formula	space group	system	method	result	measured
O1 Sn1	P212121	(010)-oriented surface, 13.6 Å thick film	HSE06 hybrid DFT	calculated smallest direct gap 1.768 eV	bulk O1 Sn1 (P4/nmm): smallest direct gap = 2.27 eV
Ge1 P4 Si1 Zn2	I-4	Sn at the Si position (Sn(Si)), 1 of 4 replaced	r2SCAN meta-GGA	lattice parameter along the a axis 5.446 Å; cell parameter along the c axis 10.69 Å; avg. dopant–NN distance (4 neighbors) 2.474 Å; per-atom volume change ΔV/V_0 2.312 %	-
La2Co3PtAs4	P-4m2	neutral Co vacancy (4-fold site), 30-atom cell	HSE12s	N(E) within ~0.4 eV of E_F 0.248 states/eV per atom; spin polarisation of the electronic states near the Fermi level 5.88 %; net magnetic moment of the simulation cell (spin only) 2.046 Bohr magnetons; largest atomic spin magnetic moment 1.999 Bohr magnetons	-
antiperovskite Sr3SnO	Pm-3m	Ca substituting for Sr, 1 in 24	r2SCAN meta-GGA	calculated E_gap (HOMO-LUMO) 0.015 eV	-
Ag2 S8 Ti1 Y2 Zr1	C2/m	-	r2SCAN meta-GGA	harmonic mean of the directional hole effective masses 0.396 m₀; median optical excitation energy 3.703 eV; YAgZrS4–YAgTiS4 mixing energy (Imma endmembers as reference) 3.418 meV per atom	-
Ag2 Hg1 La4 Sn1	Pmmm	Cd at the Ag position (Cd(Ag)) (site 2 of 2), x_Cd = 25%	HSE06 hybrid DFT	N(E) within ~0.4 eV of E_F 0.788 states/eV per atom	-
C5 Si2 Ti2 W1	R3m	-	rMS-RPBEl	N(E) within ~0.4 eV of E_F 0.272 states/eV per atom	-
Hf2N2Se	P63/mmc	(11-20) surface, 7.2 Å film	HISS	E_vac − E_CBM 4.1 eV	-